Calculations on the reaction B-O + HCl → B-Cl + H-O of one molecule with one B-O bond in borosilicate glass with an atomic ratio B:Si = 4:15 (modeled as Si30B8O72) (at one 1.36 Å bond picked as typical, with the attacked B bonded to 3 O, and the leaving O to 1 B and 1 Si at an angle of 149° to the bond, at the transition state) with r2SCAN+rVV10 (remark: the glass is a bond-switching model; the attacked bond doesn't fully break) yield a net Bader charge of the boron atom under attack of 2.37 e, a net atomic charge of the leaving O from Bader analysis of -1.55 e, a QTAIM charge of the molecule's Cl atom of -0.62 e and a Bader effective charge of the H atom that undergoes transfer of 0.62 e. With HSE06-D3(BJ)//r2SCAN+rVV10 with a CCSD(T) cluster correction, we obtain for the etch step (*Ge)2(*GeI)GeI + HF(g) → (*Ge)2(*GeI)GeF + HI(g) (HF replacing I) on Ge(100)-(2×1), with one I on each dimer atom (1.28 nm² cell) (remark: r2SCAN+rVV10 missed its lab check on barriers) an E(TS) − E(adsorbed state) of 1.62 eV, an energy of the transition state relative to the isolated reactants of 1.46 eV and a reverse barrier height referenced to the adsorbed products of 1.10 eV. Calculations on the conversion of adsorbed CH2CHCH and adsorbed oxygen into adsorbed CH2CCH and adsorbed OH on Rh(100) with rev-vdW-DF2 (remark: this method missed its lab check) yield a transition-state energy relative to the separately adsorbed reactants of 1.21 eV. Calculations on F⁻-induced Si–O bond scission in the SiO2 model cluster SiF3-OSiH3 in water (2 further explicit waters, etchant at 1 mol/L, associative path) with LC-ωPBE-D3(BJ)/SMD//B3LYP-D4 (remark: this method missed its lab check; the change with temperature is unreliable) yield a log10 of the reaction rate per bond in 1/s from the Eyring equation at 80 °C with 1 M etchant of 5.9. Calculations on the splitting of surface-bound HCOOH into surface-bound HCOO and H on the molybdenum (321) surface already carrying 2.4 cyclopentadienyl ligands per square nanometer (1.67 nm² cell) with harmonic transition-state theory on r2SCAN+rVV10//rev-vdW-DF2 (remark: the same calculation in rev-vdW-DF2 missed its lab check on clean surfaces' barriers; the layer has a lower arrangement that the search missed) yield a log10 k_f(200 °C) in s⁻¹ of 11.8, a log10 k_f(300 °C) in s⁻¹ of 12.0, a log10 k_f(400 °C) in s⁻¹ of 12.2 and a base-10 logarithm of the per-site reverse rate constant in s⁻¹ at 300 °C and unit coverages of -1.1. With PBEsol, we obtain for Hf0.5Zr0.5O2:Eu (Pca2₁, 6.25% cation-site substitution, 1.56% of O sites vacant for charge balance) (stress-free, one quasi-random Hf15Zr15Eu2O63 cell, uniform polarization reversal through the tetragonal structure) (remark: not checked against measurements; the tetragonal structure is distorted) a barrier height for polarization switching of 48.2 meV per formula unit, an E_reversed − E_initial (dopants fixed in place) of 21.7 meV per formula unit and a switched charge density along c divided by two (P_s) of 49.1 μC/cm2. With PBEsol, we obtain for Cu at the bcc W Σ9 (114)[1-10] symmetric tilt GB (one solute atom per 0.85 nm²) (remark: only its sign in r2SCAN was checked against measurements) a change in ideal work of separation per segregant atom, Rice-Wang thermodynamic model, segregant remaining at its as-fractured site (negative if embrittling) of -0.92 eV. Calculations on gaseous AgCl(C2H4) (name: chloro(ethylene)silver) with G0W0@ωB97X-D3(BJ)//ωB97X-D3(BJ) (remark: not checked against measurements) yield an E_B of occupied level 7 (numbered from the HOMO, degenerate levels grouped) of 14.8 eV, an E_B of occupied level 8 (numbered from the HOMO, degenerate levels grouped) of 16.6 eV, an E_B of occupied level 9 (numbered from the HOMO, degenerate levels grouped) of 18.0 eV, an E_B of occupied level 10 (numbered from the HOMO, degenerate levels grouped) of 21.3 eV, an E_B of occupied level 11 (numbered from the HOMO, degenerate levels grouped) of 22.6 eV and an E_B of occupied level 12 (numbered from the HOMO, degenerate levels grouped) of 26.4 eV. With r2SCAN, we obtain for a freestanding 0.67 nm thick membrane with (100) surface orientation, made of niobium phosphide (NbP) in I41md (4 atomic layers, with 2.6 H atoms/nm² adsorbed in an ordered layer on the top face) a density of states at the Fermi energy per conductor atom of 0.529 states/(eV atom). With harmonic transition-state theory on RPBE//rev-vdW-DF2, we obtain for Ti(CH2)* dissociation to Ti* + CH2* over Si/Ti-terminated Ti5Si3(0001) (remark: the program warned about an electronic state; the saddle has no imaginary mode on a rigid slab) a log10 k_f(200 °C) in s⁻¹ of 12.2, a log10 k_f(300 °C) in s⁻¹ of 12.3, a log10 k_f(400 °C) in s⁻¹ of 12.3 and a base-10 logarithm of the per-site reverse rate constant in s⁻¹ at 300 °C and unit coverages of 10.2. Calculations on silicon substituting for aluminum in sapphire (alumina) (net spin 1 μB at charge -2 and 0 μB at charge -3) with r2SCAN (remark: one vibration describes it poorly; one charge would lose its carrier to a band; from an extrapolated curve; such barriers missed their lab check, and real ones can be far lower) yield a Marcus barrier for conduction-band electron capture by the -2 charge state of 0.56 eV. With r2SCAN, we obtain for an O atom (bonded to 3 In; to 4 In without the defect; 2.52 Å from the defect) at an O vacancy (charge 0; the missing O was bonded to 2 In, 1 Ga and 1 Zn; nearest metals Zn at 1.5 Å, Ga at 1.7 Å, In at 2.2 Å, In at 2.7 Å and In at 3.2 Å) in a-InGaZnO (In:Ga:Zn = 3:2:1) (remark: such values missed their lab check; a learned potential made the glass) a C_Q(¹⁷O) of 4.17 MHz and an EFG asymmetry parameter η of 0.55. Calculations on the gas-phase insertion pathway from CrO2Cl2 + SiF2 to CrO2(SiClF2)Cl with PBE0-D3(BJ)//ωB97X-D3(BJ) (remark: the same calculation in ωB97M-V missed its lab check on transition metals' reaction enthalpies; a species has a lower, rearranged form) yield an enthalpy change from reactants to products at 298 K of -182.6 kJ mol⁻¹. With rev-vdW-DF2, we obtain for the reaction NiCp(NO)* → Ni(cyclo[CCHCHCHCH])(NO)* + H* on Ni/Si-terminated NiSi(111) precovered with 7.8 Ni per nm² (1.16 nm² cell) a d(C–H) at the transition state for the bond being cleaved of 1.70 Å, a transition-state imaginary-mode wavenumber with immobile slab atoms, sign dropped of 900 cm-1, a transition-state net Bader charge of the adsorbate of -0.89 e and a zero-point energy contribution to the forward activation barrier of -0.15 eV. With PBEsol (partly with r2SCAN force constants) + T-matrix and Boltzmann transport, we obtain for manganese at an interstitial site in β-silicon carbide (charge +1, no free-carrier scattering, 1e20 defects/cm³) (remark: the same calculation in r2SCAN missed its lab check on dopants that give free carriers; the defect's scattering is probably a little low; may not be converged in the phonon mesh) a suppression of the phonon thermal conductivity at 300 K of 50 % and a 1/κ_defective − 1/κ_pristine at 300 K of 2.1 m K/kW. Calculations on a substrate-free ZrO2 film 8 cation layers thick, cut parallel to the (101) plane of the monoclinic P21/c crystal (with 3 H2O taken up on each face per 42 Å² cell) with r2SCAN+rVV10 (remark: not checked against measurements) yield an average Bader charge on the cations of cation plane 1, counting inwards from the surface (mean of the two sides) of 2.68 e, an average Bader charge on the cations of cation plane 2, counting inwards from the surface (mean of the two sides) of 2.68 e, an average Bader charge on the cations of cation plane 3, counting inwards from the surface (mean of the two sides) of 2.67 e and an average Bader charge on the cations of cation plane 4, counting inwards from the surface (mean of the two sides) of 2.68 e. Calculations on the etch step (*N)2(*NH)SiH + HF(g) + NH3(g) → (*N)(*NH)SiHF + *NH + NH3(g) (HF breaking the Si-N back bond (to *N), with NH3 as the proton's relay) on β-Si3N4 (0001) slab, Si-H coverage 6.0 nm⁻² and NH coverage 6.0 nm⁻² (1.50 nm² cell) with HSE06-D3(BJ)//r2SCAN+rVV10 (remark: not checked against measurements; a better way to the gas may need less) yield a desorption energy of the gas-phase product of 0.33 eV. Calculations on the gas-phase abstraction Rh(EtCp)(cod) + CH3 → Rh(cyclo[C(CHCH3)CHCHCHCH])(cod) + CH4 (cod: 1,5-cyclooctadiene) with transition-state theory with Eckart tunneling on ωB97M-V//ωB97X-D3(BJ) (remark: not checked against measurements) yield a log10 of the ratio of reaction rate to collision rate at 100 °C in the high-pressure limit of -9.2, a log10 of the ratio of reaction rate to collision rate at 200 °C in the high-pressure limit of -8.3, a log10 of the ratio of reaction rate to collision rate at 300 °C in the high-pressure limit of -7.6 and a log10 of the ratio of reaction rate to collision rate at 400 °C in the high-pressure limit of -7.1. With rev-vdW-DF2, we obtain for Ir(CH2CHCH2)3* → Ir(CH2CHCH2)2* + CH2CHCH2* on CH3C-precovered Ir(111) (3.7 CH3C/nm²) (1.61 nm² cell) (remark: this method missed its lab check on clean surfaces' barriers; it binds differently on the clean surface; the clean surface's cell may differ in width; the clean surface's value is doubtful) a ΔE_TS relative to the clean surface (gas-phase reference for both) of 1.56 eV. Calculations on one F atom captured by the B monovacancy in hafnium diboride (HfB2) in P6/mmm (F next to 3 Hf and 4 B, including the vacancy's formation, F taken from HF with release of H2, removed B referred to the pure element) with PBEsol on rescaled r2SCAN geometries (remark: not checked against measurements) yield an E_sol (no ZPE) of 5.90 eV and a solution energy including r2SCAN zero-point energy of 5.88 eV. With r2SCAN+rVV10, we obtain for a freestanding (001)-oriented Hf0.5Zr0.5O2 thin film 6 cation layers thick, cut from the ferroelectric orthorhombic Pca2_1 phase (polar axis c, Hf and Zr in alternate planes, 1×2 cell, with 2 × (OH⁻ added on the positive face and H⁺ added on the negative face), doped with 2 La for Hf and 1 O vacancy per 53 Å² cell, dopants in the middle layers) (remark: not checked against measurements) a mean doping-induced bond-vector change in cation layer 1 from the positive polar face of 0.04 Å, a mean doping-induced bond-vector change in cation layer 2 from the positive polar face of 0.06 Å, a mean doping-induced bond-vector change in cation layer 3 from the positive polar face of 0.21 Å, a mean doping-induced bond-vector change in cation layer 4 from the positive polar face of 0.45 Å, a mean doping-induced bond-vector change in cation layer 5 from the positive polar face of 0.53 Å and a mean doping-induced bond-vector change in cation layer 6 from the positive polar face of 0.49 Å. With r2SCAN, we obtain for a freestanding 1.49 nm thick membrane with (110) surface orientation, made of purple plague (AuAl2) in Fm-3m (7 atomic layers) a g(E_F), electronic density of states per atom at the Fermi level of 0.338 states/(eV atom). Calculations on iron substituting for aluminum in cubic aluminum antimonide (neutral, 5 unpaired electrons, 1e20 defects/cm³) with r2SCAN + T-matrix and Boltzmann transport (remark: this method missed its lab check; leaves out scattering by the defect's spin or reorientation) yield a 200 K lattice thermal conductivity of 51.2 W m⁻¹ K⁻¹, a 400 K lattice thermal conductivity of 28.5 W m⁻¹ K⁻¹ and a 600 K lattice thermal conductivity of 19.3 W m⁻¹ K⁻¹. With r2SCAN+rVV10, we obtain for the reaction Si2H6(g) → SiH3* + SiH3* (dissociative adsorption; SiH3 goes to the In atom and SiH3 to the P atom) at two bonded surface atoms (bare In and bare P) on clean InP(111)A-2×2 (1.80 nm² cell) a TS distance between the Si and In atoms that become bonded of 2.98 Å, a TS distance between the Si and P atoms that become bonded of 2.49 Å, a TS bond length of the Si–Si bond that is cleaved of 2.59 Å and a lower bound on the imaginary vibrational wavenumber of the transition state of 260 cm-1. With r2SCAN, we obtain for a complex of aluminum substituting for zirconium and yttrium substituting for hafnium in HZO (HfZrO4) in Pc (an ordered alloy, in its lowest form at each charge) (remark: not checked against measurements) a lowest eigenvalue of the elastic dipole tensor in charge state -2, with the Fermi level at the VBM (positive for lattice expansion) of 1.6 eV, a middle eigenvalue of the elastic dipole tensor, charge state -2, E_F at the valence band maximum (positive for lattice expansion) of 3.5 eV and a P_max(q = -2, E_F = E_VBM), largest eigenvalue of the elastic dipole tensor (positive = expansion) of 16.4 eV. With transition-state theory on RPBE//r2SCAN+rVV10, we obtain for the reaction O-SiH3* + AcOH → O-SiH2(OAc)* + H2 (co-reactant's ligand exchange; following O-H* + SiH3(NiPr2) → O-SiH3* + HNiPr2; the grafted Si is bonded to one O of the surface) on α-cristobalite SiO2(101) surface with 4.9 single silanol groups/nm² (1.63 nm² cell) (remark: r2SCAN+rVV10 missed its lab check on barriers) a log10 of the gas-surface reaction rate per available site (s⁻¹) at a reactant partial pressure of 1 Torr and 100 °C of -15.3, a log10 of the gas-surface reaction rate per available site (s⁻¹) at a reactant partial pressure of 1 Torr and 200 °C of -12.2, a log10 of the gas-surface reaction rate per available site (s⁻¹) at a reactant partial pressure of 1 Torr and 300 °C of -10.1, a log10 of the gas-surface reaction rate per available site (s⁻¹) at a reactant partial pressure of 1 Torr and 400 °C of -8.7, a log10(k_f/s⁻¹) at 100 °C starting from the adsorbed pre-reaction complex of -6.2 and a log10(k_f/s⁻¹) at 200 °C starting from the adsorbed pre-reaction complex of -2.5. With ωB97M-V//r2SCAN+rVV10, we obtain for SiMe4 adsorbed on bare hexagonal La2O3(0001) (coverage 0.83 per nm², intact) (remark: not checked against measurements) an adsorbate binding energy E_b (more negative = stronger binding) of -0.50 eV. With r2SCAN, we obtain for a complex of a substitutional gold atom and a substitutional selenium atom in silicon-I (net spin 2 μB at charge +1 and 1 μB at charge 0) (remark: the spin is unsure) a mass-weighted lattice relaxation ΔQ between the +1 and 0 charge states of 2.39 amu^½ Å and a maximum ionic displacement between the +1 and 0 charge states of 0.13 Å. Calculations on lithium substituting for arsenic in α-arsenic triselenide (on the 4e site with 3 Se neighbours at a mean 2.42 Å) with r2SCAN+rVV10 with HSE06 band edges (remark: a further charge may be stable) yield a highest stable charge state of 2 e and a lowest thermodynamically stable charge state of -2 e. Calculations on tungsten at an interstitial site in alpha-molybdenum trioxide in Pnma with DD-RSH-CAM yield a nearest-neighbour W–O distance, charge state +6 of 1.82 Å, a nearest-neighbour W–O distance, charge state +5 of 1.78 Å, a nearest-neighbour W–O distance, charge state +4 of 1.75 Å, a nearest-neighbour W–O distance, charge state +3 of 1.75 Å, a nearest-neighbour W–O distance, charge state +2 of 1.73 Å and a nearest-neighbour W–O distance, charge state 0 of 1.81 Å. Calculations on Mn on Ga's site next to Si on Ga's site in wurtzite GaN in P63mc (charge +1, Cs symmetry, local vibrational mode: the 7th highest of 8, in a phonon gap) with r2SCAN yield a proportion of the vibrational mode's kinetic energy localised on the silicon of the defect of 0.40, a modal KE fraction (N neighbour, 1.75 Å from defect Si) of 0.11, a fraction of the mode's kinetic energy on a nearby Mn atom of 0.07, a mode kinetic energy fraction on N at 1.78 Å from the defect Si atom (higher value of 2 such neighbors) of 0.07, a proportion of the vibrational mode's kinetic energy carried by an N neighbour 1.78 Å away from the Si of the defect (lesser share of 2 such neighbours) of 0.06 and a modal KE fraction (N neighbour, 1.79 Å from defect Si) of 0.05. Calculations on the gas-phase protolysis ScCl2F + HF → ScClF2 + HCl with CCSD(T)//ωB97X-D3(BJ) (remark: the same calculation in ωB97M-V missed its lab check on transition metals' reaction enthalpies) yield an enthalpy change from reactants to products at 298 K of -13.6 kJ mol⁻¹.